DFT results

Task: estimate the CCSD(T)//PBE0-D3(BJ) result for the gas-phase reaction WCl3 → WCl2 + Cl (remark: a ground state's spin is unsure).
Answer: bond dissociation energy at 298 K (as an enthalpy) 420.5 kJ/mol

Task: estimate the ωB97M(2)//PBE0-D3(BJ) result for the gas-phase reaction SeH(NH2) → SeH + NH2 (remark: not checked against measurements).
Answer: bond dissociation energy at 298 K (as an enthalpy) 241.1 kJ/mol

Q: What does ωB97M(2)//PBE0-D3(BJ) give for the gas-phase reaction Si(OMe)3(dmae) → Si(OMe)3 + dmae (dmae: 2-dimethylaminoethoxo) (remark: not checked against measurements)?
A: The bond dissociation energy at 298 K (as an enthalpy) is 520.8 kJ/mol.

Task: estimate the r2SCAN-D4//PBE0-D3(BJ) result for the gas-phase reaction LaCl3(CO) → LaCl3 + CO (remark: not checked against measurements).
Answer: bond dissociation energy at 298 K (as an enthalpy) 44.5 kJ/mol

Q: What does CCSD(T)//PBE0-D3(BJ) give for the gas-phase reaction MoCl3 → MoCl2 + Cl?
A: The bond dissociation energy at 298 K (as an enthalpy) is 378.0 kJ/mol.

Q: What does ωB97M-V//PBE0-D3(BJ) give for the gas-phase reaction Ir(CO)3(NO) → Ir(CO)3 + NO (remark: not checked against measurements; unsure, as CCSD(T) disagrees)?
A: The bond dissociation energy at 298 K (as an enthalpy) is 154.6 kJ/mol, the Gibbs free energy of reaction at 298 K and 1 bar is 101 kJ/mol, the Gibbs free energy of reaction at 500 K and 1 bar is 64 kJ/mol and the Gibbs free energy of reaction at 700 K and 1 bar is 27 kJ/mol.

Q: What does PBE0-D3(BJ) give for the gas-phase reaction COF2 → CF2 + O (remark: not checked against measurements)?
A: The bond dissociation energy at 298 K (as an enthalpy) is 672.5 kJ/mol and the reaction entropy change at 298 K, 1 bar is 143 J/(mol K).

Q: What does PBE0-D3(BJ) give for the gas-phase reaction SiH3(SiMe3) → SiH3 + SiMe3?
A: The bond dissociation energy at 298 K (as an enthalpy) is 317.0 kJ/mol and the reaction entropy change at 298 K, 1 bar is 163 J/(mol K).

Q: What does r2SCAN-D4//PBE0-D3(BJ) give for the gas-phase reaction PH2Cl → PH2 + Cl?
A: The bond dissociation energy at 298 K (as an enthalpy) is 320.0 kJ/mol.

Task: estimate the ωB97M(2)//PBE0-D3(BJ) result for the gas-phase reaction MnCp(vtms)(CO)2 → MnCp(vtms)(CO) + CO (vtms: vinyltrimethylsilane) (remark: this method missed its lab check; the functionals disagree widely; far from the other functionals).
Answer: bond dissociation energy at 298 K (as an enthalpy) 259.5 kJ/mol

Task: estimate the PBE0-D3(BJ) result for the gas-phase reaction HfI(NMe2)3 → HfI(NMe2)2 + NMe2 (remark: not checked against measurements).
Answer: bond dissociation energy at 298 K (as an enthalpy) 392.6 kJ/mol and reaction entropy change at 298 K, 1 bar 209 J/(mol K)

Q: What does r2SCAN-D4//PBE0-D3(BJ) give for the gas-phase reaction FeCp(SiH3)(CO)2 → Fe(SiH3)(CO)2 + Cp (remark: not checked against measurements; a ground state's spin is unsure)?
A: The bond dissociation energy at 298 K (as an enthalpy) is 423.7 kJ/mol.

Q: What does r2SCAN-D4//PBE0-D3(BJ) give for the gas-phase reaction SbCl3(NH3) → SbCl3 + NH3 (remark: not checked against measurements)?
A: The bond dissociation energy at 298 K (as an enthalpy) is 42.0 kJ/mol.

Q: What does CCSD(T)//PBE0-D3(BJ) give for the gas-phase reaction Si(tBu)(OMe)3 → Si(OMe)3 + tBu?
A: The bond dissociation energy at 298 K (as an enthalpy) is 368.7 kJ/mol.

Task: estimate the ωB97M(2)//PBE0-D3(BJ) result for the gas-phase reaction Nb(tBu)Cl4 → NbCl4 + tBu (remark: not checked against measurements).
Answer: bond dissociation energy at 298 K (as an enthalpy) 131.1 kJ/mol

Task: estimate the PBE0-D3(BJ) result for the gas-phase reaction SiCl(OH)3 → Si(OH)3 + Cl.
Answer: bond dissociation energy at 298 K (as an enthalpy) 484.0 kJ/mol and reaction entropy change at 298 K, 1 bar 140 J/(mol K)

Task: estimate the ωB97M-V//PBE0-D3(BJ) result for the gas-phase reaction Os(PF3)4 → Os(PF3)3 + PF3 (remark: this method missed its lab check; a ground state's spin is unsure).
Answer: bond dissociation energy at 298 K (as an enthalpy) 218.2 kJ/mol, Gibbs free energy of reaction at 298 K and 1 bar 162 kJ/mol, Gibbs free energy of reaction at 500 K and 1 bar 122 kJ/mol and Gibbs free energy of reaction at 700 K and 1 bar 82 kJ/mol

Task: estimate the PBE0-D3(BJ) result for the gas-phase reaction Nb(OMe)5 → Nb(OMe)4 + OMe (remark: not checked against measurements).
Answer: bond dissociation energy at 298 K (as an enthalpy) 354.7 kJ/mol and reaction entropy change at 298 K, 1 bar 189 J/(mol K)

Q: What does ωB97M-V//PBE0-D3(BJ) in PySCF give for the gas-phase reaction AlHEt2 → AlEt2 + H (remark: not checked against measurements)?
A: The bond dissociation energy at 298 K (as an enthalpy) is 360.9 kJ/mol.

Q: What does r2SCAN-D4//PBE0-D3(BJ) give for the gas-phase reaction Mn(acac)2 → Mn(acac) + acac (acac: acetylacetonato) (remark: not checked against measurements)?
A: The bond dissociation energy at 298 K (as an enthalpy) is 428.4 kJ/mol.

Q: What does CCSD(T)//PBE0-D3(BJ) give for the gas-phase reaction SiH2(NH3) → SiH2 + NH3 (remark: not checked against measurements)?
A: The bond dissociation energy at 298 K (as an enthalpy) is 104.9 kJ/mol.

Q: What does CCSD(T)//PBE0-D3(BJ) give for the gas-phase reaction WF5(NHtBu) → WF5 + NHtBu (remark: not checked against measurements)?
A: The bond dissociation energy at 298 K (as an enthalpy) is 329.8 kJ/mol.

Q: What does CCSD(T)//PBE0-D3(BJ) give for the gas-phase reaction InH2(NMe2) → InH2 + NMe2 (remark: not checked against measurements)?
A: The bond dissociation energy at 298 K (as an enthalpy) is 274.9 kJ/mol.

Q: What does r2SCAN-D4//PBE0-D3(BJ) give for the gas-phase reaction W(CO)5(NCMe) → W(CO)4(NCMe) + CO (NCMe: acetonitrile) (remark: this method missed its lab check)?
A: The bond dissociation energy at 298 K (as an enthalpy) is 188.3 kJ/mol.

Task: estimate the ωB97M-V//PBE0-D3(BJ) result for the gas-phase reaction Zr(NHtBu)4 → Zr(NHtBu)3 + NHtBu (remark: not checked against measurements).
Answer: bond dissociation energy at 298 K (as an enthalpy) 394.4 kJ/mol, Gibbs free energy of reaction at 298 K and 1 bar 335 kJ/mol, Gibbs free energy of reaction at 500 K and 1 bar 292 kJ/mol and Gibbs free energy of reaction at 700 K and 1 bar 249 kJ/mol

Task: estimate the PBE0-D3(BJ) result for the gas-phase reaction SnCl3(OPh) → SnCl3 + OPh (remark: not checked against measurements).
Answer: bond dissociation energy at 298 K (as an enthalpy) 214.7 kJ/mol and reaction entropy change at 298 K, 1 bar 172 J/(mol K)

Q: What does PBE0-D3(BJ) give for the gas-phase reaction InH2I → InHI + H (remark: not checked against measurements)?
A: The bond dissociation energy at 298 K (as an enthalpy) is 271.7 kJ/mol and the reaction entropy change at 298 K, 1 bar is 119 J/(mol K).

Task: estimate the PBE0-D3(BJ) result for the gas-phase reaction SnH3(iPr) → SnH3 + iPr.
Answer: bond dissociation energy at 298 K (as an enthalpy) 241.8 kJ/mol and reaction entropy change at 298 K, 1 bar 174 J/(mol K)

Q: What does ωB97M-V//PBE0-D3(BJ) give for the gas-phase reaction BCl2(hmds) → BCl2 + hmds (hmds: bis(trimethylsilyl)amido) (remark: not checked against measurements)?
A: The bond dissociation energy at 298 K (as an enthalpy) is 557.6 kJ/mol, the Gibbs free energy of reaction at 298 K and 1 bar is 492 kJ/mol, the Gibbs free energy of reaction at 500 K and 1 bar is 447 kJ/mol and the Gibbs free energy of reaction at 700 K and 1 bar is 404 kJ/mol.

Task: estimate the PBE0-D3(BJ) result for the gas-phase reaction Ni(CO)3(py) → Ni(CO)2(py) + CO (py: pyridine) (remark: this method missed its lab check).
Answer: bond dissociation energy at 298 K (as an enthalpy) 107.5 kJ/mol and reaction entropy change at 298 K, 1 bar 136 J/(mol K)

Task: estimate the ωB97M-V//PBE0-D3(BJ) result for the gas-phase reaction RhBr3 → RhBr2 + Br (remark: not checked against measurements; unsure, as CCSD(T) disagrees; a ground state's spin is unsure).
Answer: bond dissociation energy at 298 K (as an enthalpy) 154.8 kJ/mol, Gibbs free energy of reaction at 298 K and 1 bar 118 kJ/mol, Gibbs free energy of reaction at 500 K and 1 bar 92 kJ/mol and Gibbs free energy of reaction at 700 K and 1 bar 66 kJ/mol

Task: estimate the PBE0-D3(BJ) result for the gas-phase reaction TaCl2 → TaCl + Cl (remark: a ground state's spin is unsure; spin-orbit coupling is treated only roughly).
Answer: bond dissociation energy at 298 K (as an enthalpy) 537.0 kJ/mol and reaction entropy change at 298 K, 1 bar 116 J/(mol K)